DFT results

| crystal | space group | case | functional | remark | result | experiment |
|---|---|---|---|---|---|---|
| C₄H₈N₁₀O₈ | P-1 | (010) biaxial strain, ε = +1.6% | rVV10 | - | hole effective mass mh* harmonically averaged over directions 6.326 m₀; strain energy 0.421 meV atom⁻¹; average in-plane stress (σxx + σyy)/2 (tensile > 0) 0.414 GPa | - |
| wurtzite ZnTe | P63mc | - | rMGGAC | - | hole effective mass mh* harmonically averaged over directions 0.323 m₀ | ZnTe (zincblende, F-43m): hole mass 0.65 m_e |
| C7H5NS5 | P-1 | - | r²SCAN+D3(BJ) | doubtful: the cells may differ in a second way, such as a distortion that only some of them made, so their differences needn't come from the stated change | hole effective mass mh* harmonically averaged over directions 1.720 m₀ | - |
| C4H4N8 | P21/c | at 6 GPa | rVV10 | doubtful | hole effective mass mh* harmonically averaged over directions 2.093 m₀ | - |
| Sb₂O₃ | P2₁/m | - | vdW-DF2 | doubtful | hole effective mass mh* harmonically averaged over directions 1.391 m₀ | - |
| C₅FeO₅ | C2/c | - | r²SCAN+D3(BJ) | doubtful | hole effective mass mh* harmonically averaged over directions 6.361 m₀ | - |
| ordered Pb₂MgSe₂.₅Te₀.₅ | P-3m1 | (11-20) biaxial strain, ε = +1.2% | PBEsol | doubtful: the gap is so narrow that the bands may be inverted | hole effective mass mh* harmonically averaged over directions 0.137 m₀ | - |
| C₁₄H₁₂Br₄ | P-1 | at 1.5 GPa | r²SCAN+D3(BJ)-ATM | - | hole effective mass mh* harmonically averaged over directions 1.301 m₀ | - |
| NbZrBaNaO₆ | F-43m | - | PBEsol | doubtful | hole effective mass mh* harmonically averaged over directions 1.470 m₀ | - |
| CuNCO | P2₁/m | - | r²SCAN+D3(BJ) | doubtful | hole effective mass mh* harmonically averaged over directions 1.564 m₀ | - |
| Rb2GeCl4 | C2/m | - | r2SCAN | - | hole effective mass mh* harmonically averaged over directions 1.786 m₀ | - |
| TaLaO₄ | Pbca | - | LDA | - | hole effective mass mh* harmonically averaged over directions 1.507 m₀ | - |
| ordered Mg₀.₂₅Zn₀.₇₅Se₀.₂₅Te₀.₇₅ | P3m1 | - | PBEsol+D3(BJ) | - | hole effective mass mh* harmonically averaged over directions 0.244 m₀ | - |
| InGaO3 | Cmc21 | +2% biaxial strain in the (010) plane, other dimensions held | LAK | - | hole effective mass mh* harmonically averaged over directions 1.859 m₀ | - |
| C₁₄H₂₄Pb₂ | C2/m | - | r²SCAN+rVV10 | doubtful | hole effective mass mh* harmonically averaged over directions 3.152 m₀ | - |
| HfAl₂SrO₆ | R32 | - | PBEsol | doubtful | hole effective mass mh* harmonically averaged over directions 1.035 m₀ | - |
| C₈H₁₈N₂O₄ | C2/m | - | optB86b-vdW | doubtful | hole effective mass mh* harmonically averaged over directions 3.985 m₀ | - |
| C₂₈H₁₄S₂ | P-1 | - | rVV10 | doubtful: the cell isn't fully relaxed | hole effective mass mh* harmonically averaged over directions 2.179 m₀ | - |
| C30H18 | C2/c | at 8 GPa | non-SCC DFTB+LJ (tight binding) | - | hole effective mass mh* harmonically averaged over directions 2.451 m₀ | - |
| HfSHCl | R3m | - | mTASK | - | hole effective mass mh* harmonically averaged over directions 0.866 m₀ | - |
| ScNa₂SbS₄ | P2/m | - | rMS-RPBEl | doubtful | hole effective mass mh* harmonically averaged over directions 0.461 m₀ | - |
| LaYAl2O6 | Imm2 | -0.8% uniaxial strain along [100] | r2SCAN | doubtful | hole effective mass mh* harmonically averaged over directions 1.039 m₀ | - |
| Cd6S5Se | R3m | at 0.5 GPa | r2SCAN | - | hole effective mass mh* harmonically averaged over directions 0.433 m₀ | - |
| K₂CaSe₂ | P-3m1 | (10-10) biaxial strain, ε = -0.8% | PBEsol | doubtful | hole effective mass mh* harmonically averaged over directions 2.312 m₀ | - |
| LiSbSe₂ | R-3m | - | LDA | - | hole effective mass mh* harmonically averaged over directions 0.639 m₀; Hill-averaged shear modulus GH 30.40 GPa; VRH-averaged elastic modulus E 75.63 GPa; elastic stiffness coefficient c11 98.16 GPa; elastic stiffness coefficient c12 28.96 GPa | - |
| ZnSc3AsTe4 | P1 | - | r2SCAN | doubtful | hole effective mass mh* harmonically averaged over directions 2.339 m₀ | - |
| ordered Mg₀.₄Cd₀.₄Zn₀.₂S | R3m | - | r2SCAN | doubtful | hole effective mass mh* harmonically averaged over directions 0.833 m₀ | - |
| C₁₂H₁₀Cl₂CdN₂O₄ | P-1 | - | r2SCAN | doubtful | hole effective mass mh* harmonically averaged over directions 1.804 m₀ | - |
| C10H4F2O2Se | Pnma | - | optPBE-vdW | - | hole effective mass mh* harmonically averaged over directions 5.875 m₀ | - |
| TlNa₂SbO₄ | I-42m | - | BLYP | - | hole effective mass mh* harmonically averaged over directions 1.348 m₀ | - |
| Cs2ZnClI3 | Immm | on the lattice of Cs2CdClI3 | rSCAN | - | hole effective mass mh* harmonically averaged over directions 3.822 m₀ | - |
| ordered CuIn₀.₅Al₀.₅S₀.₅Se₁.₅ | P1 | - | PBEsol | - | hole effective mass mh* harmonically averaged over directions 0.280 m₀; median energy of optical excitations 3.828 eV | - |